Hf2TiMnAl3 [P6mm] | SCAN (remark: doubtful) | magnetic moment per atom: 0.3 μB/atom
Mg2Cd5STe6 [R3m], +2.4% isotropic strain within the (0001) plane | GW (G0W0 from r2SCAN) | calculated direct band gap: 1.334 eV
Nb2AuC [R3m] | DFT-PBEsol | resistivity ρ at 300 K: 32 μΩ cm
Ba2Zn [Amm2] | LAK (remark: doubtful: it includes the strain energy of another functional's geometry) | E_form: -0.1 eV per atom
BaZnCu2 [C2/m] | DFT-r2SCAN | cell volume per atom: 22 Å^3/atom
Zr2O [P-3m1] | DFT-r2SCAN | lowest zone-center optical phonon frequency (negative if imaginary): 117.1 cm-1
zinc-blende cupric oxide, uniaxial strain ∥ [110]: +2.4% | DFT-r2SCAN | crystallographic density Dx: 5.935 g cm⁻³ | average nearest-neighbor distance ⟨dNN⟩: 1.934 angstrom | shortest bond length from Cu to its first coordination sphere: 1.934 angstrom | largest Cu–ligand distance in the first coordination shell: 1.935 angstrom | mean transverse strain ε_trans: -1.107 % [observed: unstrained CuO (C2/c): density 6.35 g/cm³ (298 K)]
Ge2Si3C2 [R3m] | DFT-r2SCAN | lowest zone-center optical phonon frequency (negative if imaginary): 59.03 cm-1
AgAuAl2O4 [P-6m2] | r2SCAN+D3(BJ) | CBM effective mass: 0.56 m0
ZrNi6Al [P4/mmm] | MACE-MPA-0 (machine-learned potential) | elastic stiffness constant C44: 114.5 GPa | VRH Poisson's ratio: 0.284 | longitudinal wave speed cL in a polycrystal: 6.071 km s⁻¹ | shear sound speed (polycrystalline): 3.332 km s⁻¹ | elastic-constant Debye temperature TD: 478.8 K
Ge8Si7C [R3m] | DFT-PBEsol (remark: without LO-TO splitting) | ω_max(Γ): 623 cm-1
Ta4Mn [I4/m] | DFT-r2SCAN (remark: without LO-TO splitting) | ω_max(Γ): 238 cm-1